Simulation summary

| compound | case | theory | remark | quadrupole coupling C_Q of ¹⁷O [MHz] | field-gradient asymmetry η |
|---|---|---|---|---|---|
| reduced-density amorphous InGaZnO4 (ρ = 5.53 g cm⁻³) | O atom (bonded to 2 In and 2 Zn; 3.04 Å from the defect) at an O vacancy holding two H (charge 0; as two H on metals; the missing O was bonded to 1 In and 2 Ga; nearest metals Ga at 1.6 Å, In at 2.2 Å, Ga at 2.5 Å, Zn at 2.9 Å and Ga at 3.6 Å) | r2SCAN | such values missed their lab check; a learned potential made the glass | -4.60 | 0.38 |